Simulation summary

* orthorhombic Ru5Pt2(010) surface in Immm, 3.8 Å film: r2SCAN calculated energy gap 0.00 eV